Computed values

compound & space group & functional & cell volume per atom [Å3/atom] \\
\hline
InGa₂AlN₂P₂ & Pm & r²SCAN & 16.4 \\